Calculated properties

Q: What does vdW-DF2 give for XeF2(ads) on clean Mo(110) (coverage 0.89 per nm², reacted: split into Xe (on Mo) and 2 × F (on Mo), 2 Xe-F bonds opened)?
A: The shortest bond from adsorbate F to surface Mo is 2.18 Å.